DFT results

A C atom (bonded to H and 2 C; one of 5 alike) of intact adsorbed benzaldehyde on TiN(111), with a full layer of O in the places of the next N, and H on one O in three (coverage 1.08 per nm²) was studied in RPBE ΔSCF on r2SCAN+rVV10 geometries (remark: not checked against measurements; an idealized termination; a bond of the surface opens), where its core-level C 1s binding-energy shift (relative to C bonded to H and 2 C in gaseous benzaldehyde, 1.38 and 1.40 Å from its heavy neighbours, after adding the adsorbate-free surface's work function) equals -2.83 eV.
Within rev-vdW-DF2, the reaction Ni(acac)2* → Ni(CH3C(O)CHC(CH2)O)(acac)* + H* on Ni(111) (acac: acetylacetonate) is found to have a stretched C-H bond length in the TS geometry (bond breaking) of 1.45 Å, a rigid-slab imaginary frequency at the first-order saddle point, given as a positive number of 866 cm⁻¹, a net Bader charge on the adsorbate in the activated complex of -1.03 e and a zero-point vibrational energy correction to the forward reaction barrier of -0.16 eV.
Within r2SCAN+rVV10, SiMe3Cl adsorbed on fluorinated α-Al2O3(0001), with 15.3 bridging F per nm² (coverage 0.73 per nm², intact) (remark: not checked against measurements) is found to have a binding energy to the surface (negative if bound) of -0.32 eV.
Within PBEsol on HSE06 geometries, the Cu(Ti) defect in rutile TiO2 (P42/mnm) (charge 0, spin 3/2, about C1 symmetry, nucleus: Cu with 6 O at 1.96 to 1.99 Å, part of the defect and with the most spin) (remark: transition-metal guests' couplings missed their lab check; a lower, rearranged state exists; much of the isotropic part may be the PAW potential's error; the orbital term is left out, and may be large) is found to have a ⁶³Cu isotropic hyperfine constant of -119 MHz.
Within r2SCAN+rVV10, the etch step *W + *Cl → WCl(g) (the W is an adatom, and takes Cl from the terrace) on W(110) at a terrace loading of 0.9 Cl/nm² (1.13 nm² cell) is found to have a zero-point-energy contribution to the activation barrier of -0.02 eV.
Within LAK on r2SCAN geometries, a Zn atom (bonded to 4 O; 3.22 Å from the defect) at an O vacancy holding one H (charge -1; as H on metal; the missing O was bonded to 1 In, 1 Ga and 2 Zn; nearest metals Ga at 1.7 Å, Zn at 2.0 Å, Zn at 2.4 Å, In at 3.1 Å and Ga at 3.2 Å) in non-crystalline InGaZnO4 (remark: such values missed their lab check; a learned potential made the glass; it may ionize in a larger cell; metals trap two of the electrons, and in HSE06 such forms are almost never as stable as charge +1) is found to have a zinc-67 quadrupolar coupling C_Q of 21.8 MHz.
Within r2SCAN+rVV10//rev-vdW-DF2, the reaction RuCp2(g) + 10 HCOOH(g) → Ru(s) + 20 CO(g) + 15 H2(g) (remark: this method missed its lab check, putting depositions too far uphill) is found to have an electronic energy change of the reaction, ΔE of 25.51 eV, a free energy of reaction, ΔGr, at 200 °C and a partial pressure of 1 bar for each gas of 5.47 eV, a free energy of reaction, ΔGr, at 300 °C and a partial pressure of 1 bar for each gas of 2.12 eV and a free energy of reaction, ΔGr, at 400 °C and a partial pressure of 1 bar for each gas of -1.25 eV.
Within rev-vdW-DF2, the fragmentation of surface-bound CH2C(C)CH2 into surface-bound CH2CCH2 and a carbon adatom on the (001) face of beta-Mo2N terminated by molybdenum and nitrogen (remark: this method missed its lab check) is found to have a transition-state energy relative to the adsorbed reactant of 1.94 eV.
gaseous CoCl2(AsH3) (name: (arsine)dichlorocobalt) was studied in ωB97M-V//ωB97X-D3(BJ) (remark: not checked against measurements), where its vertical ionization energy equals 9.59 eV, its vertical electron affinity equals 1.92 eV, its EA (adiabatic) equals 2.10 eV and its first VDE of the corresponding monoanion equals 2.32 eV.
the aqueous cleavage of the Si-N bond of Si(OH)2-NH in the ring Si(OH)2NH(SiH2NH)2 (a cluster model of silicon nitride) by F⁻ (3 further explicit waters, etchant at 1 mol/L, associative path) was studied in ωB97M-V/SMD//B3LYP-D4 (remark: this method missed its lab check; ωB97M-V's Si-N barriers are far below those from measured etch rates), where its Gibbs free energy barrier at 25 °C (largest rise from the reactants or any preceding minimum) equals 68.6 kJ/mol, its log10 of the Eyring rate constant per bond (s⁻¹) at 25 °C and 1 M etchant equals 0.8 and its log10 of the dilute-limit bimolecular TST rate constant per bond in M⁻¹ s⁻¹ at 25 °C equals 0.8.
A C atom (in C4H10Ga; bonded to 2 H, C and Ga; one of 2 alike) of the adsorbed product of the step O-H* + GaEt3 → O-GaEt2* + C2H6 on low-cristobalite SiO2 (101) facet terminated by single silanols at 4.9/nm² (coverage 0.61 per nm²) was studied in PBEsol ΔSCF on r2SCAN+rVV10 geometries (remark: not checked against measurements; the product may have lower forms), where its core-level C 1s binding-energy shift (relative to C bonded to 2 H, C and Ga in gaseous GaEt3) equals -0.39 eV.
Within r2SCAN+rVV10 with HSE06 band edges, the Si(P) defect in ordered InAs0.25P0.75 (P-43m) (an ordered alloy, in the growth that favours it most, with chemical potentials relative to the elements of 0 eV for Si and -0.7 eV for P) (remark: not converged with the cell's size; not checked against measurements) is found to have a formation energy at the VBM for charge state 0 of 1.47 eV.
a free pair of neutral aluminum and zirconium atoms (lowest electronic state found, relative to the separate atoms) was studied in scalar-relativistic MP2 (remark: not checked against measurements), where its interaction energy at a separation of 0.25 Å equals 5998.1 eV, its interaction energy at a separation of 0.3 Å equals 3905.5 eV, its interaction energy at a separation of 0.35 Å equals 2680.9 eV, its interaction energy at a separation of 0.4 Å equals 1926.0 eV, its interaction energy at a separation of 0.45 Å equals 1423.2 eV and its interaction energy at a separation of 0.5 Å equals 1052.5 eV.
The band of the N-H stretch of weakly hydrogen-bonded NH bonded to two Si (one mode per cell) at the reacting site before the step N-H* + SiH3(NiPr2) → N-SiH3* + HNiPr2 on β-Si3N4(0001) covered with NH2 (6.0 nm⁻²) and NH (6.0 nm⁻²) (1.5 nm² cell) was studied in r2SCAN+rVV10 (remark: such values missed their lab check in r2SCAN+rVV10), where its ν̃_harm equals 3394 cm⁻¹ and its harmonic wavenumber after deuteration (H → D) equals 2479 cm⁻¹.
Within r2SCAN, an O atom (bonded to 1 In and 3 Zn; 2.84 Å from the defect) at an O vacancy (charge 0; the missing O was bonded to 1 In and 3 Zn; nearest metals In at 1.5 Å, Zn at 1.8 Å, Zn at 1.9 Å, Zn at 2.6 Å and Zn at 3.0 Å) in amorphous 5:1:6 indium-gallium-zinc oxide (remark: such values missed their lab check; a learned potential made the glass) is found to have a nuclear quadrupole coupling constant C_Q of ¹⁷O of 1.15 MHz and an electric field gradient asymmetry parameter of 0.43.
Within r2SCAN + T-matrix and Boltzmann transport, erbium on a lattice site in cubic C (carbon) (#227) (charge -1, no free-carrier scattering) (remark: this method missed its lab check on dopants that give free carriers) is found to have a lattice thermal conductivity at 300 K for a defect concentration of 1 × 10¹⁷ cm⁻³ of 2240 W/m-K, a 300 K lattice thermal conductivity at a defect density of 1E18 cm-3 of 2040 W/m-K, a phonon contribution to the thermal conductivity at 300 K with 1 × 10¹⁹ defects per cm³ of 1310 W/m-K, a phonon thermal conductivity at 300 K and a defect density of 1 × 10²⁰ cm⁻³ of 350 W/m-K and a κL at 300 K with 1 × 10²¹ defects/cm³ of 57.8 W/m-K.